DFT results

LiBr(110)/CuGaS₂(101) heterojunction, coincidence cell 2 by r2SCAN+rVV10 with HSE06 band edges → valence band offset Ev(LiBr) − Ev(CuGaS₂) -2.32 eV, conduction band offset Ec(LiBr) − Ec(CuGaS₂) 1.63 eV
SrTiO₃(100)/c-BN(100) heterojunction by r2SCAN+rVV10 with HSE06 band edges → valence band offset Ev(SrTiO₃) − Ev(BN) -1.42 eV, conduction band offset Ec(SrTiO₃) − Ec(BN) -3.87 eV